DFT results

Compound  Space group  System  Theory  Result
Ga2YInAl2N6  Cm  -  MACE-MPA-0 (machine-learned potential)  Γ-point frequency of the computational cell's topmost phonon branch 647.7 1/cm
Ti5Ge3  #193  neutral Ti vacancy (8-fold site), 32-atom cell, Ge-rich  DFT (PBEsol)  energy of formation 1.31 eV
LiRbO(11-20) slab  #194  3.4 Å film  PBE+D3(BJ)  conduction band minimum below the vacuum level 1.07 eV
ordered Hf0.75Ti0.25O2  #42  Ta-for-Hf substitution (8-fold site), 1 in 6  MACE-MPA-0 (machine-learned potential)  substitution energy E_sub 2.16 eV
BaPtSb  P-6m2  -  PET-MAD-S 1.6 (machine-learned potential)  enthalpy of formation -1.10 eV per atom
TiHfCSi(100) slab  #31  9.1 Å film  r2SCAN meta-GGA  DOS within ~0.2 eV of E_F 0.631 states/eV per atom
AuK3Ge4(100) slab  #59  9.9 Å film  DFT (PBEsol)  mean NN distance 2.789 Å; geometric slab thickness excluding atomic radii 9.335 Å; shortest interatomic distance 2.543 Å
HfTiSi2  Pmn21  As substituting for Si (next to 3 Hf, 2 Si and 4 Ti), 1 in 16  DFT (PBEsol)  substitution energy E_sub 0.35 eV